First-principles data

Calculations on a freestanding (111) film of cubic-phase CeO2 (fluorite, space group Fm-3m) with a thickness of 5 cation layers (H2O coverage of 7 per 51 Å² on each side) with r2SCAN+rVV10 (remark: not checked against measurements) yield an average bond length in cation layer 1 from the surface (averaged over both surfaces) of 2.330 Å, an average bond length in cation layer 2 from the surface (averaged over both surfaces) of 2.349 Å and an average bond length in cation layer 3 from the surface (averaged over both surfaces) of 2.350 Å.

With r2SCAN+rVV10, we obtain for a free-standing (11-20) film of 6 cation layers cut from α (corundum, R-3c) Al2O3 (indexed on a 4.8 × 4.8 × 13.0 Å cell, with 4 H2O taken up on each face per 36 Å² cell) (remark: not checked against measurements; some molecules are loosely bound and turn easily; sensitive to the arrangement of H) an average bond length in cation layer 1 from the surface with the higher vacuum level of 1.892 Å, an average bond length in cation layer 2 from the surface with the higher vacuum level of 1.899 Å, an average bond length in cation layer 3 from the surface with the higher vacuum level of 1.899 Å, an average bond length in cation layer 4 from the surface with the higher vacuum level of 1.899 Å, an average bond length in cation layer 5 from the surface with the higher vacuum level of 1.898 Å and an average bond length in cation layer 6 from the surface with the higher vacuum level of 1.892 Å.

With r2SCAN+rVV10, we obtain for a free-standing (111) slab of polar orthorhombic (Pca21) HfO2 with 8 cation layers (c-axis polarization, per 45 Å² cell: 1 extra OH⁻ on the positive side, 1 extra H⁺ on the negative side) (remark: not checked against measurements) an average bond distance in metal layer 1 counting from the positively polarised surface of 2.135 Å, an average bond distance in metal layer 2 counting from the positively polarised surface of 2.131 Å, an average bond distance in metal layer 3 counting from the positively polarised surface of 2.132 Å, an average bond distance in metal layer 4 counting from the positively polarised surface of 2.131 Å, an average bond distance in metal layer 5 counting from the positively polarised surface of 2.131 Å and an average bond distance in metal layer 6 counting from the positively polarised surface of 2.131 Å.

With r2SCAN+rVV10, we obtain for a free-standing (001) slab of polar orthorhombic (Pca21) Hf0.5Zr0.5O2 with 6 cation layers (polar axis c, Hf and Zr in alternate planes, at +1.5% biaxial strain, with 1 × (OH⁻ added on the positive face and H⁺ added on the negative face) per 27 Å² cell) (remark: not checked against measurements) an average bond distance in metal layer 1 counting from the positively polarised surface of 2.091 Å, an average bond distance in metal layer 2 counting from the positively polarised surface of 2.157 Å, an average bond distance in metal layer 3 counting from the positively polarised surface of 2.153 Å, an average bond distance in metal layer 4 counting from the positively polarised surface of 2.152 Å, an average bond distance in metal layer 5 counting from the positively polarised surface of 2.149 Å and an average bond distance in metal layer 6 counting from the positively polarised surface of 2.108 Å.